Bi substituting for Si in TiSiO4 (F-43m) (1/4 substitution) was studied in DFT (PBEsol), where its net spin moment of the cell equals 0.999 μB and its largest spin moment on one atom equals 0.161 μB.